Computed values

wurtzite GaSb (P63mc), +2.4% uniaxial strain along [11-20], other dimensions held by PBEsol -> wavenumber of the lowest-lying optical phonon at the Brillouin zone centre (negative if imaginary) 37.96 cm^-1
Sn2GeSiO8 (Pm), +3% biaxial strain parallel to (001) by PBEsol -> first-shell Si bond distance (max.) 1.952 Å, relative change in the (001) interplanar spacing -3.429 %
Ti4CAs (I-4m2) by PBE -> formation energy from the elements -0.25 eV per atom
LiGaS2 (Pca21) by PET-OMAD-S+D3(BJ) (machine-learned potential) -> bulk elastic modulus 45 GPa
LiSbSe2 (R-3m) by r²SCAN -> formation energy from the elements -0.71 eV per atom
scandium gallium nitride (ScGaN2) (P4/mmm), lattice fixed to that of ScInN2 by PET-OMat-S (machine-learned potential) -> Voigt–Reuss–Hill shear modulus 85.95 GPa, isotropic Young's modulus in the Voigt–Reuss–Hill (VRH) scheme 202.7 GPa, single-crystal elastic constant C11 280.1 GPa, single-crystal elastic constant C12 -37.69 GPa, single-crystal elastic constant C13 80.11 GPa, single-crystal elastic constant C33 143.8 GPa
Pb3Sn5 intermetallic (C222) by MS2 -> D(E) averaged from about 0.2 eV below to about 0.2 eV above E_F 0.516 states/eV per atom
Zr2S3Te (P3m1) by optB88-vdW -> formation energy from the elements -1.63 eV per atom
Ge2SeTe (Cm), -2% biaxial strain in the (010) plane by LDA -> E(ε) − E(0) 6.598 meV atom⁻¹, average in-plane stress (tensile positive) -2.384 GPa
magnesium oxide (MgO) (R-3m), +1.5% biaxial strain parallel to (0001) by rigid-ion Morse (force field) -> E(ε) − E(0) 4.699 meV atom⁻¹, average in-plane stress (tensile positive) 5.093 GPa
magnesium iron titanium oxide (MgFeTi4O8) (F-43m) by MACE-MPA-0 (machine-learned potential) -> mean atomic volume 11.4 Å3/atom
ScBN2 (R3m) by PBEsol -> conduction-band effective mass 1.27 m_e